1. Fe₃CoMn₂ (C2/m, No. 12): SevenNet-0 (machine-learned potential) formation enthalpy -0.01 eV atom⁻¹
2. V₂Mn₃Au (P6₃/mmc, No. 194): MACE-MPA-0 (machine-learned potential) formation enthalpy 0.09 eV atom⁻¹
3. InB₃NP₃ (Pm, No. 6): BEEF-vdW formation enthalpy 0.04 eV atom⁻¹
4. PtCu₆Ga (P-6m2, No. 187): r2SCAN meta-GGA formation enthalpy -0.13 eV atom⁻¹
5. RbPrCdSe₃ (Cmcm, No. 63): DFT (PBEsol) formation enthalpy -1.31 eV atom⁻¹
6. RuCo₂CuAl₄ (R-3m, No. 166): DFT-LDA formation enthalpy -0.53 eV atom⁻¹
7. Ba4N4ClF (C2): HSE06 hybrid DFT (remark: doubtful: it includes the strain energy of another functional's geometry) formation enthalpy -1.39 eV atom⁻¹
8. LiNaBi₂S₄ (P2/m, No. 10): DFT (PBEsol) formation enthalpy -0.77 eV atom⁻¹
9. Fe₂Co₃Al (P-3m1, No. 164): DFT (PBEsol) formation enthalpy -0.24 eV atom⁻¹
10. GaAlAs2 (Pmm2): SOGGA11 (remark: doubtful: it includes the strain energy of another functional's geometry) formation enthalpy -0.44 eV atom⁻¹
11. HfZr₂Ni₄Ge₄ (Immm, No. 71): vdW-DF2 (remark: doubtful: it includes the strain energy of another functional's geometry) formation enthalpy -0.41 eV atom⁻¹
12. Ca2CuGe2 (C2/m): r2SCAN meta-GGA formation enthalpy -0.61 eV atom⁻¹
13. Re₃Si (Fm-3m, No. 225): optB86b-vdW formation enthalpy 0.16 eV atom⁻¹ [measured: Re3Si (phase not stated): formation enthalpy = -12.6 kcal/mol (298 K)]
14. TiVO₄ (C2/m, No. 12): r²SCAN-L (remark: doubtful: it includes the strain energy of another functional's geometry) formation enthalpy -2.91 eV atom⁻¹
15. ZrAuF₆ (Fm-3m, No. 225): DFT (PBEsol) formation enthalpy -2.50 eV atom⁻¹
16. Ba₂BiPO₆ (Fm-3m, No. 225): r2SCAN meta-GGA formation enthalpy -2.35 eV atom⁻¹
17. Rb3TaTe4 (I-43m): HSE06 hybrid DFT formation enthalpy -0.90 eV atom⁻¹
18. La₂TaNbN₄O₂ (Pm, No. 6): LAK (remark: doubtful: it includes the strain energy of another functional's geometry) formation enthalpy -2.16 eV atom⁻¹
19. TaRh2 (Pnma): r2SCAN meta-GGA formation enthalpy -0.61 eV atom⁻¹
20. SrPtGa₆ (P4/mmm, No. 123): DFT (PBEsol) formation enthalpy -0.52 eV atom⁻¹
21. Rb₂KCu₃Sb₂ (R-3m, No. 166): r2SCAN meta-GGA formation enthalpy -0.27 eV atom⁻¹
22. V3PdCu (I4mm): DFT-LDA (remark: doubtful: it includes the strain energy of another functional's geometry) formation enthalpy -0.10 eV atom⁻¹
23. Rh3PtAl4 (R-3m): vdW-DF-cx (remark: doubtful: it includes the strain energy of another functional's geometry) formation enthalpy -1.00 eV atom⁻¹
24. Fe₂Ni₅Pd₅ (Pmmm, No. 47), Pmmm order with 67% unlike pairs: PET-OMat-S (machine-learned potential) formation enthalpy -0.04 eV atom⁻¹